r²SCAN gives a (11-20) thin film of Ni₇Co₂ (thickness ≈ 8 Å, indexed as {211} in the underlying cubic cell, Fe substituted for the outermost Ni) a net magnetization of 1.4 Bohr magnetons per atom.
DFT-LDA predicts that Bi₂Mn₂Ca [P2₁/m] (remark: not the ground state) has a net magnetization of 1.4 Bohr magnetons per atom.
GGA-PBEsol gives Ni₅Fe [P4/mmm] a net magnetization of 0.9 Bohr magnetons per atom.
r²SCAN predicts that VTiO₄(110) [C222₁] (13.8 Å thin film) has a net magnetization of 0.2 Bohr magnetons per atom.
r²SCAN+D3(BJ) predicts that V₃WSe₈ [Cm] has a net magnetization of 0.2 Bohr magnetons per atom.
PBEsol+SOC gives samarium niobate [C2/c] a net magnetization of 0.8 Bohr magnetons per atom.
GAM predicts that AlFe₂(001) [I4₁/amd] (11.2 Å thin film) has a net magnetization of 1.6 Bohr magnetons per atom.
GGA-PBEsol predicts that a (110) film of PtCuAl (about 8 Å thick, with Co for the outermost Cu) has a net magnetization of 0.3 Bohr magnetons per atom.
r²SCAN gives InPdU(10-10) [P-62m] (6.2 Å thin film) a net magnetization of 1.0 Bohr magnetons per atom.
optPBE-vdW gives Y5IrRhO12 [C2] a net magnetization of 0.1 Bohr magnetons per atom.
GGA-PBEsol predicts that a (001) thin film of Ni₃Rh₂ (thickness ≈ 13 Å, indexed as {110} in the underlying cubic cell, Co substituted for the outermost Ni) has a net magnetization of 0.9 Bohr magnetons per atom.
r²SCAN gives CuCo(10-11) [R-3m] (8.5 Å thin film) a net magnetization of 0.9 Bohr magnetons per atom.
r²SCAN+SOC predicts that RuFe₂Sc₃Si₃ [Amm2] has a net magnetization of 0.1 Bohr magnetons per atom.
r²SCAN predicts that HgMnSe₂(11-20) [R-3m] (8.4 Å thin film) has a net magnetization of 0.8 Bohr magnetons per atom.
GGA-PBEsol gives praseodymium oxytelluride(100) [I4/mmm] (7.9 Å thin film) a net magnetization of 0.8 Bohr magnetons per atom.
GGA-PBEsol gives the (11-20) surface of Ni5Cu [P-6m2] (3.7 Å film) a net magnetization of 0.6 Bohr magnetons per atom.